{"compound": "the gas-phase protolysis RhCl3F3 + HCl → RhCl4F2 + HF", "method": "transition-state theory with Eckart tunneling on PW6B95-D3(BJ)//ωB97X-D3(BJ)", "remark": "the same calculation in ωB97M-V missed its lab check on rates; a ground state's spin is unsure; a species has a lower, rearranged form; overstated, as the saddle lies below the reactants", "decadic logarithm of the reaction rate constant in cm³ per molecule per second at 100 °C in the high-pressure limit": -10.4, "decadic logarithm of the reaction rate constant in cm³ per molecule per second at 200 °C in the high-pressure limit": -10.9, "decadic logarithm of the reaction rate constant in cm³ per molecule per second at 300 °C in the high-pressure limit": -11.2, "decadic logarithm of the reaction rate constant in cm³ per molecule per second at 400 °C in the high-pressure limit": -11.3}
{"compound": "vapor-phase conversion of SiHCl₃ and SnCl₄ into SiCl₄ and SnHCl₃ by exchange of ligands", "method": "transition-state theory with Eckart tunneling on r2SCAN-D4//ωB97X-D3(BJ)", "remark": "not checked against measurements", "decadic logarithm of the reaction rate constant in cm³ per molecule per second at 100 °C in the high-pressure limit": -34.0, "decadic logarithm of the reaction rate constant in cm³ per molecule per second at 200 °C in the high-pressure limit": -30.0, "decadic logarithm of the reaction rate constant in cm³ per molecule per second at 300 °C in the high-pressure limit": -27.4, "decadic logarithm of the reaction rate constant in cm³ per molecule per second at 400 °C in the high-pressure limit": -25.5}
{"compound": "the gas-phase protolysis TaH(CH3)2Cl2 + H2 → TaH2(CH3)Cl2 + CH4", "method": "transition-state theory with Eckart tunneling on CCSD(T)//ωB97X-D3(BJ)", "remark": "the same calculation in ωB97M-V missed its lab check on rates; its basis overbinds saddles with such heavy atoms, so the barrier is probably too low", "decadic logarithm of the reaction rate constant in cm³ per molecule per second at 100 °C in the high-pressure limit": -25.1, "decadic logarithm of the reaction rate constant in cm³ per molecule per second at 200 °C in the high-pressure limit": -22.5, "decadic logarithm of the reaction rate constant in cm³ per molecule per second at 300 °C in the high-pressure limit": -20.7, "decadic logarithm of the reaction rate constant in cm³ per molecule per second at 400 °C in the high-pressure limit": -19.5}
{"compound": "protolytic elimination of HCl from WOCl₃F + HF to form WOCl₂F₂ in the gas phase", "method": "transition-state theory with Eckart tunneling on PW6B95-D3(BJ)//ωB97X-D3(BJ)", "remark": "the same calculation in ωB97M-V missed its lab check on rates", "decadic logarithm of the reaction rate constant in cm³ per molecule per second at 100 °C in the high-pressure limit": -17.3, "decadic logarithm of the reaction rate constant in cm³ per molecule per second at 200 °C in the high-pressure limit": -16.5, "decadic logarithm of the reaction rate constant in cm³ per molecule per second at 300 °C in the high-pressure limit": -15.9, "decadic logarithm of the reaction rate constant in cm³ per molecule per second at 400 °C in the high-pressure limit": -15.5}
{"compound": "the gas-phase oxidative addition Mo(CH2CHCHCH2)2 + SiH2Cl2 → Mo(CH2CHCHCH2)2(SiH2Cl)Cl", "method": "transition-state theory with Eckart tunneling on PBE0-D3(BJ)//ωB97X-D3(BJ)", "remark": "the same calculation in ωB97M-V missed its lab check on rates; in ωB97M-V at 300 °C it's limited by collisions, so only an upper bound; needs a change of spin, so may be far slower; another path, which needs no crossing of spins, may set the rate; overstated, as the saddle lies below the reactants; may be far slower at low pressure", "log10 k_HPL (singlet pathway, T = 100 °C, k in cm³/molecule/s)": -9.6, "log10 k_HPL (singlet pathway, T = 200 °C, k in cm³/molecule/s)": -9.5, "log10 k_HPL (singlet pathway, T = 300 °C, k in cm³/molecule/s)": -9.5, "log10 k_HPL (singlet pathway, T = 400 °C, k in cm³/molecule/s)": -9.6}
{"compound": "the gas-phase ligand exchange NiCl2 + Si(CH3)3(N(CH3)2) → Ni(N(CH3)2)Cl + SiCl(CH3)3", "method": "transition-state theory with Eckart tunneling on PBE0-D3(BJ)//ωB97X-D3(BJ)", "remark": "not checked against measurements; the pair may be trapped as a complex", "decadic logarithm of the reaction rate constant in cm³ per molecule per second at 100 °C in the high-pressure limit": -18.7, "decadic logarithm of the reaction rate constant in cm³ per molecule per second at 200 °C in the high-pressure limit": -17.9, "decadic logarithm of the reaction rate constant in cm³ per molecule per second at 300 °C in the high-pressure limit": -17.4, "decadic logarithm of the reaction rate constant in cm³ per molecule per second at 400 °C in the high-pressure limit": -17.0}
{"compound": "gas-phase ligand exchange between Nb(N(CH₃)₂)5 and Si₂H₆ yielding NbH(N(CH₃)₂)4 and CH₃N(CH₃)SiH₂SiH₃", "method": "transition-state theory with Eckart tunneling on ωB97M-V//ωB97X-D3(BJ)", "remark": "not checked against measurements", "decadic logarithm of the reaction rate constant in cm³ per molecule per second at 100 °C in the high-pressure limit": -23.0, "decadic logarithm of the reaction rate constant in cm³ per molecule per second at 200 °C in the high-pressure limit": -21.6, "decadic logarithm of the reaction rate constant in cm³ per molecule per second at 300 °C in the high-pressure limit": -20.7, "decadic logarithm of the reaction rate constant in cm³ per molecule per second at 400 °C in the high-pressure limit": -20.0}
{"compound": "gas-phase protolysis Co(EtCp)2 + CH3OH → Co(CH3O)(EtCp) + EtCpH", "system": "EtCpH: 1-ethylcyclopentadiene", "method": "transition-state theory with Eckart tunneling on PW6B95-D3(BJ)//ωB97X-D3(BJ)", "remark": "the same calculation in ωB97M-V missed its lab check on rates; needs a change of spin, so may be far slower; another path, which needs no crossing of spins, may set the rate", "log10 of the high-pressure-limit rate constant (cm³ molecule⁻¹ s⁻¹) at 100 °C on the quartet surface": -24.8, "log10 of the high-pressure-limit rate constant (cm³ molecule⁻¹ s⁻¹) at 200 °C on the quartet surface": -22.5, "log10 of the high-pressure-limit rate constant (cm³ molecule⁻¹ s⁻¹) at 300 °C on the quartet surface": -21.0, "log10 of the high-pressure-limit rate constant (cm³ molecule⁻¹ s⁻¹) at 400 °C on the quartet surface": -19.9}
{"compound": "vapor-phase conversion of HfHCl₃ and SiH₄ into HfH₂Cl₂ and SiH₃Cl by exchange of ligands", "method": "transition-state theory with Eckart tunneling on ωB97M-V//ωB97X-D3(BJ)", "remark": "not checked against measurements", "decadic logarithm of the reaction rate constant in cm³ per molecule per second at 100 °C in the high-pressure limit": -28.7, "decadic logarithm of the reaction rate constant in cm³ per molecule per second at 200 °C in the high-pressure limit": -25.5, "decadic logarithm of the reaction rate constant in cm³ per molecule per second at 300 °C in the high-pressure limit": -23.4, "decadic logarithm of the reaction rate constant in cm³ per molecule per second at 400 °C in the high-pressure limit": -21.9}
{"compound": "gas-phase abstraction SiH(N(CH3)2)3 + O → SiH(N(CH2)(CH3))(N(CH3)2)2 + OH", "method": "transition-state theory with Eckart tunneling on PW6B95-D3(BJ)//ωB97X-D3(BJ)", "remark": "overstated, as the saddle lies below the reactants", "decadic logarithm of the reaction rate constant in cm³ per molecule per second at 100 °C in the high-pressure limit": -9.5, "decadic logarithm of the reaction rate constant in cm³ per molecule per second at 200 °C in the high-pressure limit": -9.8, "decadic logarithm of the reaction rate constant in cm³ per molecule per second at 300 °C in the high-pressure limit": -10.1, "decadic logarithm of the reaction rate constant in cm³ per molecule per second at 400 °C in the high-pressure limit": -10.2}
{"compound": "the gas-phase protolysis WOCl4 + PH3 → WO(PH2)Cl3 + HCl", "method": "transition-state theory with Eckart tunneling on CCSD(T)//ωB97X-D3(BJ)", "remark": "the same calculation in ωB97M-V missed its lab check on rates; its basis overbinds saddles with such heavy atoms, so the barrier is probably too low", "decadic logarithm of the reaction rate constant in cm³ per molecule per second at 100 °C in the high-pressure limit": -23.7, "decadic logarithm of the reaction rate constant in cm³ per molecule per second at 200 °C in the high-pressure limit": -21.5, "decadic logarithm of the reaction rate constant in cm³ per molecule per second at 300 °C in the high-pressure limit": -20.1, "decadic logarithm of the reaction rate constant in cm³ per molecule per second at 400 °C in the high-pressure limit": -19.0}
{"compound": "gas-phase reaction Mo(MeCp)(CO)(NO) + Si(OH)(OSiH3)3 → MoH(OSi(OSiH3)3)(MeCp)(CO)(NO)", "system": "second reactant: a molecular model of a lone silanol; surface modeled: silica", "method": "transition-state theory with Eckart tunneling on PBE0-D3(BJ)//ωB97X-D3(BJ)", "remark": "not checked against measurements; overstated, as the saddle lies below the reactants", "decadic logarithm of the reaction rate constant in cm³ per molecule per second at 100 °C in the high-pressure limit": -12.2, "decadic logarithm of the reaction rate constant in cm³ per molecule per second at 200 °C in the high-pressure limit": -13.4, "decadic logarithm of the reaction rate constant in cm³ per molecule per second at 300 °C in the high-pressure limit": -14.2, "decadic logarithm of the reaction rate constant in cm³ per molecule per second at 400 °C in the high-pressure limit": -14.7}